Simulation summary

We ran GGA-PBE on a neutral Ta vacancy in TaNbVN3 [P3m1] (24-atom cell, from the pure elements) and found that its formation energy is 3.5 eV.
We ran PBE+D3(BJ) on a neutral S vacancy in Mo4SSe4Te3 [P3m1] (48-atom cell, from the pure elements) and found that its formation energy is 3.7 eV.
When a neutral P_Al center (next to 3 As and 1 P) in Al₂PAs [R3m, no. 160] (pure-element reservoirs, 28-atom supercell) is calculated with LDA (remark: doubtful: it includes the strain energy of another functional's geometry), the formation energy is 2.7 eV.
We ran MACE-MPA-0 (machine-learned potential) on a neutral V_Sc center in ScGaN₂ [P3m1, no. 156] (pure-element reservoirs, 36-atom supercell) and found that its formation energy is 6.5 eV.